Simulation summary

SrLuIO6 (P-31c) was studied in r²SCAN shifted to the HSE06 gap, where its refractive index at long wavelengths equals 1.79, its electronic permittivity equals 3.20, its refractive index at 589 nm equals 1.81, its birefringence at long wavelengths equals 0.068, its birefringence at 589 nm equals 0.073 and its Abbe number equals 45.
Ca2Ni2Sn (#71) was studied in r2SCAN, where its nearest neighbours (Ni–Ni) equals 2.44 Å, its nearest neighbours (Ni–Sn) equals 2.60 Å and its nearest neighbours (Ca–Ni) equals 3.02 Å.
Pb2CdS3 (#44) was studied in r²SCAN shifted to the HSE06 gap + SOC, where its refractive index at 589 nm (along a) equals 4.29, its refractive index at 589 nm (along b) equals 4.16 and its refractive index at 589 nm (along c) equals 4.29.
Within r2SCAN, Y2ScCu4Ge4 (#71) is found to have an interband ε2 (3 eV) of 17 and an interband ε2 (5 eV) of 9.0.